DFT results

## NbNi in P4/mmm
DFT-PBEsol results
⟨ρλ⟩ (orientational average): 6.115 10⁻¹⁶ Ω m²
ρλ perpendicular to the c-axis: 6.011 10⁻¹⁶ Ω m²
ρ × λ parallel to the c axis: 6.335 10⁻¹⁶ Ω m²
Poisson's ratio ν_H in the Hill approximation: 0.378
longitudinal sound velocity v_l (polycrystalline): 5.579 km s⁻¹
transverse wave speed c_T in a polycrystalline solid: 2.470 km s⁻¹